First-principles data

r2SCAN meta-GGA run on Y₆Al₂C, (111)-oriented film, around 11 Å in thickness, indices relative to the ordered structure's axes, outermost Al exchanged for Ga finished: workfunction = 3.6 eV
DFT (PBEsol) run on Ti₃Mo₂Al [P4/mmm], (101) facet, 12.1 Å thin film finished: workfunction = 3.6 eV
HISS run on Ag₄Cu, (001)-oriented film, thickness ≈ 11 Å, indexed as {103} in the underlying tetragonal cell, Pd substituted for the outermost Ag finished: workfunction = 4.7 eV
TASK run on Hf₂NbWC₄ [C2/m], (010) facet, 6.3 Å thin film finished: workfunction = 3.0 eV
r2SCAN+D4 run on AgCuAl₃ [I4mm], (110) facet, 5.9 Å thin film finished: workfunction = 4.4 eV
DFT (PBEsol) run on Pd₂AuZn [Fm3̄m], (110) facet, 11.0 Å thin film finished: workfunction = 5.0 eV
r2SCAN meta-GGA run on IrCu [C2/m], (100) facet, 4.3 Å thin film finished: workfunction = 5.2 eV
LDA+SOC run on HfTa2Nb2, (0001) film, about 10 Å thick (on the ordered crystal's own axes) finished: workfunction = 4.3 eV
r2SCAN meta-GGA run on Nb2CSe2 [P-3m1], sheet, 1 layer finished: workfunction = 5.2 eV
r2SCAN meta-GGA run on Sc₂MnRh₃ [Cmmm], (010) facet, 6.6 Å thin film finished: workfunction = 4.2 eV
HISS run on Zr4In2N [I41/amd], (101) surface, 8.7 Å film finished: workfunction = 3.4 eV
r2SCAN meta-GGA run on CoPt2 [I4/mmm], (100) surface, 4.0 Å film finished: workfunction = 4.7 eV
vdW-DF-C09 run on Ta₂Nb₅ [R3̄m], (101̄1) facet, 7.9 Å thin film finished: workfunction = 3.5 eV
DFT (PBEsol) run on VW₂Si₆ [Immm], (010) facet, 15.6 Å thin film finished: workfunction = 4.4 eV
DFT-LDA run on TiNb₇ [I4/mmm], (100) facet, 11.5 Å thin film finished: workfunction = 4.8 eV
DFT (PBEsol) run on Sb₂AsS₂, neutral As-site vacancy in a sheet, periodic cell with 30 atoms finished: workfunction = 3.8 eV
MGGAC run on FePdP [P4/nmm], (100) facet, 5.4 Å thin film finished: workfunction = 4.9 eV
MS-B86bl run on LuScO₂ [R3̄m], (112̄0) facet, 3.5 Å thin film finished: workfunction = 2.4 eV
DFT (PBEsol) run on Pd₅Se [C2/m], (010) facet, 6.5 Å thin film finished: workfunction = 5.1 eV
r2SCAN+SOC run on AgAuSn [F4̄3m], (110) facet, 6.8 Å thin film finished: workfunction = 4.5 eV
HISS run on Sc₂Cu₂Sn [Cmmm], (110) facet, 3.9 Å thin film finished: workfunction = 3.4 eV
DFT (PBEsol) run on CaYRh4Sn2 [P-6m2], (11-20) surface, 11.1 Å film finished: workfunction = 4.0 eV
HSE06 hybrid DFT run on TiTa₂W₈, (001)-oriented film, around 14 Å in thickness, indices relative to the ordered structure's axes, outermost W exchanged for Nb finished: workfunction = 3.7 eV
DFT (PBEsol) run on MnGe₂ [I4/mcm], (100) facet, 11.7 Å thin film finished: workfunction = 4.8 eV
DFT (PBEsol) run on Ti₄CrAlN₂ [P6̄m2], (112̄0) facet, 7.3 Å thin film finished: workfunction = 3.3 eV
DFT-LDA run on AuAgIn [I4mm], (110) facet, 10.1 Å thin film finished: workfunction = 4.8 eV
DFT (PBEsol) run on Ca₂YZn₃, (110)-oriented film, thickness ~8 Å, Ba replacing the outermost Ca atoms finished: workfunction = 2.7 eV
rMS-RPBEl run on Mn₃Sb, (111)-oriented film, thickness ~9 Å, Ni replacing the outermost Mn atoms finished: workfunction = 4.3 eV
HSE06 hybrid DFT run on In2AlAs3 [P-3m1], (10-10) surface, 10.2 Å film finished: workfunction = 4.5 eV
r2SCAN+D3(BJ) run on PdSeS [P3m1], ultrathin sheet, 5 monolayers (remark: doubtful) finished: workfunction = 5.0 eV
HSEsol run on eta-manganese(II) nitride, (110) facet, 4.0 Å thin film (remark: not the ground state) finished: workfunction = 4.1 eV
r2SCAN meta-GGA run on Y₃ZnGa₃Ge₂ [P6̄2m], (101̄0) facet, 6.1 Å thin film finished: workfunction = 3.0 eV